Calculated properties

HSE run on 4H-SiC [P63mc], vacancy of Si, 4H polytype, charge -3, spin 1/2, on the quasi-cubic site of Si, about Cs symmetry, nucleus: C with 3 Si at 1.78 to 1.79 Å, 3.39 Å from the atom with the most spin finished: net spin on the atom (in its Voronoi cell) = 0.016 electrons, net s spin on the atom (in its PAW sphere) = 0.001 electrons, net p spin on the atom (in its PAW sphere) = 0.008 electrons